First-principles data

When Sn₂(BO₃)I (P321) is calculated with r2SCAN+rVV10, the density is 4.80 g/cc, the decomposition energy (negative if stable) is 25 meV per atom and the E_coh per atom is 4.93 eV/atom.
When Sr2PdC3 (P4/mmm) is calculated with r²SCAN, the density is 5.12 g/cc, the decomposition energy (negative if stable) is 170 meV per atom, the E_coh per atom is 5.20 eV/atom and the electronic density of states at the Fermi level N(EF) is 0.23 per eV per atom.
Measurements on CoGe2 (face-centered orthorhombic) find a density of 7.5 g/cm³. When cobalt digermanide (Fm3̄m) is calculated with r²SCAN, the density is 7.72 g/cc, the decomposition energy (negative if stable) is 62 meV per atom, the E_coh per atom is 4.17 eV/atom and the electronic density of states at the Fermi level N(EF) is 0.42 per eV per atom.
When intermetallic NiPtCuAl (P4/nmm) is calculated with r²SCAN, the density is 11.31 g/cc, the decomposition energy (negative if stable) is 34 meV per atom, the E_coh per atom is 5.00 eV/atom and the electronic density of states at the Fermi level N(EF) is 0.28 per eV per atom.
We ran r²SCAN on intermetallic Th₃Ru (Cmcm) and found that its density is 11.93 g/cc, its decomposition energy (negative if stable) is 24 meV per atom, its E_coh per atom is 6.36 eV/atom and its electronic density of states at the Fermi level N(EF) is 1.09 per eV per atom.
When MnRhIrSi (R-3m) is calculated with GGA-PBE, the density is 11.62 g/cc, the decomposition energy (negative if stable) is 121 meV per atom, the E_coh per atom is 5.84 eV/atom and the electronic density of states at the Fermi level N(EF) is 0.69 per eV per atom.
Measurements on SnP (hexagonal) find a density of 4.98 g/cm³ (298 K). When tin monophosphide (P3̄m1) (spin-restricted) is calculated with r²SCAN, the density is 4.59 g/cc, the E_coh per atom is 3.29 eV/atom and the electronic density of states at the Fermi level N(EF) is 0.028 per eV per atom.
In experiments on CaCl2 (Pnnm), the density is 2.15 g/cm³ (given as specific gravity) and the cohesive energy is 1217.4 kJ/mol, or 4.2058 eV per atom (298 K, standard enthalpy of atomisation). We ran r²SCAN on calcium chloride (Pa3̄) and found that its density is 2.37 g/cc and its E_coh per atom is 4.28 eV/atom.
We ran r²SCAN on NaCd₃SbO₆ (R3̄c) and found that its density is 6.54 g/cc, its decomposition energy (negative if stable) is 81 meV per atom and its E_coh per atom is 3.59 eV/atom.
When CdHSCl (Pmn2₁) is calculated with r²SCAN, the density is 3.81 g/cc.
When BaPdAg (P213) is calculated with GGA-PBE, the density is 6.47 g/cc, the decomposition energy (negative if stable) is 130 meV per atom, the E_coh per atom is 3.04 eV/atom and the electronic density of states at the Fermi level N(EF) is 0.28 per eV per atom.
We ran r²SCAN on La4Th (I4/mmm) and found that its density is 7.27 g/cc and its E_coh per atom is 4.32 eV/atom.
When Zn3F7 (Cmmm) is calculated with r2SCAN+rVV10, the density is 4.23 g/cc, the decomposition energy (negative if stable) is 67 meV per atom, the E_coh per atom is 3.42 eV/atom and the electronic density of states at the Fermi level N(EF) is 0.31 per eV per atom.
We ran r2SCAN+D4 on germanium dichloride (P3̄m1) and found that its density is 3.07 g/cc.
When zinc uranate (Imma) is calculated with r2SCAN+rVV10, the density is 8.34 g/cc, the decomposition energy (negative if stable) is -27 meV per atom and the E_coh per atom is 5.92 eV/atom.
When PtGaAl (F-43m) is calculated with r²SCAN, the density is 9.37 g/cc, the decomposition energy (negative if stable) is 7 meV per atom, the E_coh per atom is 4.84 eV/atom and the electronic density of states at the Fermi level N(EF) is 0.36 per eV per atom.
We ran r²SCAN on Zr₂WC₂P (R3m) and found that its density is 8.44 g/cc, its E_coh per atom is 6.96 eV/atom and its electronic density of states at the Fermi level N(EF) is 0.314 per eV per atom.
We ran r2SCAN+rVV10 on YBS₃ (R32) and found that its density is 2.93 g/cc, its decomposition energy (negative if stable) is 132 meV per atom and its E_coh per atom is 5.30 eV/atom.
When sodium niobium selenide (NaNbSe₂) (P6₃/mmc) is calculated with r²SCAN, the density is 5.57 g/cc and the E_coh per atom is 4.34 eV/atom.
When scandium titanium iron silicide (ScTi₃Fe₈Si₄) (Pm3̄m) is calculated with r²SCAN, the density is 6.76 g/cc, the decomposition energy (negative if stable) is 79 meV per atom, the E_coh per atom is 5.06 eV/atom and the electronic density of states at the Fermi level N(EF) is 0.51 per eV per atom.
We ran r2SCAN+rVV10 on RbCrSnSe4 (Pm) and found that its density is 4.70 g/cc, its decomposition energy (negative if stable) is -1 meV per atom and its E_coh per atom is 3.57 eV/atom.
When sodium copper zinc sulfide (NaCu₂ZnS₃) (R3m) is calculated with r²SCAN, the density is 4.13 g/cc, the decomposition energy (negative if stable) is 48 meV per atom, the E_coh per atom is 3.43 eV/atom and the electronic density of states at the Fermi level N(EF) is 0.45 per eV per atom.
We ran r2SCAN+rVV10 on barium platinum sulfide (BaPtS₂) (Cmcm) and found that its density is 6.47 g/cc, its decomposition energy (negative if stable) is 76 meV per atom and its E_coh per atom is 5.04 eV/atom.
We ran GGA-PBEsol on intermetallic Ti₂Sn (P6₃/mmc) and found that its density is 6.71 g/cc and its electronic density of states at the Fermi level N(EF) is 0.32 per eV per atom.